{"compound": "Cu2Sb-type MnAlGe", "space_group": "P4/nmm", "system": "Li substituting for Al, 1 in 8", "method": "DFT-PBEsol", "substitution energy E_sub [eV]": -0.04}
{"compound": "Pd3In", "space_group": "Pmmn", "system": "Hg substituting for In, 1 in 8", "method": "DFT-r2SCAN", "substitution energy E_sub [eV]": 1.25}
{"compound": "Au3Ag", "space_group": "I4/mmm", "system": "In substituting for Au (site 1 of 2), 1 in 24", "method": "r²SCAN+rVV10+SOC", "remark": "doubtful: it includes the strain energy of another functional's geometry", "substitution energy E_sub [eV]": -0.47}
{"compound": "RbH3O2", "space_group": "Cc, No. 9", "system": "Se_O defect (3-fold site), substituted fraction x = 1/12", "method": "DFT-r2SCAN", "substitution energy E_sub [eV]": 2.27}
{"compound": "magnesium lanthanum germanide Mg3La4Ge", "space_group": "P4/mmm, No. 123", "system": "Pb_Mg defect (14-fold site), substituted fraction x = 1/12", "method": "DFT (LDA)", "remark": "doubtful: it includes the strain energy of another functional's geometry", "substitution energy E_sub [eV]": -1.19}
{"compound": "intermetallic Sr5Bi3", "space_group": "P63/mcm, No. 193", "system": "Eu_Sr defect (14-fold site), substituted fraction x = 1/20", "method": "SevenNet-l3i5 (machine-learned potential)", "substitution energy E_sub [eV]": -0.02}
{"compound": "intermetallic Ru6NiAl7", "space_group": "R-3, No. 148", "system": "Hg_Al defect (next to 2 Ni and 6 Ru), substituted fraction x = 1/14", "method": "PET-MAD-S 1.6 (machine-learned potential)", "substitution energy E_sub [eV]": 3.50}
{"compound": "intermetallic Zr3Pt2PdZn3", "space_group": "P31m, No. 157", "system": "Hg_Zn defect, substituted fraction x = 1/9", "method": "TM", "remark": "doubtful: it includes the strain energy of another functional's geometry", "substitution energy E_sub [eV]": 0.26}
{"compound": "InGa3P3Sb", "space_group": "Pm", "system": "Si substituting for In, 1 in 4", "method": "PET-OMat-S (machine-learned potential)", "substitution energy E_sub [eV]": 0.24}
{"compound": "intermetallic NbCr4Ga", "space_group": "F-43m, No. 216", "system": "Sn_Ga defect, substituted fraction x = 1/4", "method": "DFT-HSE06", "substitution energy E_sub [eV]": 0.26}
{"compound": "tantalum chromium boride Ta2CrB6", "space_group": "P6/mmm, No. 191", "system": "P_B defect (site 1 of 2), substituted fraction x = 1/24", "method": "DFT-PBEsol", "substitution energy E_sub [eV]": 4.08}
{"compound": "hafnium platinum silicide HfPtSi", "space_group": "Pnma, No. 62", "system": "Cu_Si defect, substituted fraction x = 1/8", "method": "r²SCAN-L", "remark": "doubtful: it includes the strain energy of another functional's geometry", "substitution energy E_sub [eV]": 1.54}
{"compound": "PoSbI", "space_group": "C2/m", "system": "Si substituting for Sb, 1 in 12", "method": "rVV10", "substitution energy E_sub [eV]": 1.15}
{"compound": "Hf2Ge", "space_group": "I4/mcm", "system": "As substituting for Ge, 1 in 8", "method": "PET-MAD-S 1.6 (machine-learned potential)", "substitution energy E_sub [eV]": -0.36}
{"compound": "lanthanum rhodium phosphide LaRh2P2", "space_group": "Cmme, No. 67", "system": "Y_La defect, substituted fraction x = 1/6", "method": "DFT-PBEsol", "substitution energy E_sub [eV]": 0.18}
{"compound": "intermetallic Ti13Nb3", "space_group": "Amm2, No. 38", "system": "Hf_Ti defect (site 1 of 7), substituted fraction x = 1/26", "method": "r²SCAN+SOC", "remark": "doubtful: it includes the strain energy of another functional's geometry", "substitution energy E_sub [eV]": 0.16}